- WMoSi$_4$ (C2/m), +2% biaxial strain in (001), no Poisson relaxation: PW91 DOS within ~0.2 eV of E$_F$ 0.099 states/eV per atom
- LiRuP (P$\bar{6}$2m): DFT (r2SCAN) DOS within ~0.2 eV of E$_F$ 0.276 states/eV per atom
- Ag$_3$NiAl$_4$ (R3): r2SCAN+rVV10 DOS within ~0.2 eV of E$_F$ 0.237 states/eV per atom
- NiCo$_2$Si$_2$ (P3m1), lattice parameters set to NiCo$_2$Ge$_2$ values: DFT (LDA) DOS within ~0.2 eV of E$_F$ 0.805 states/eV per atom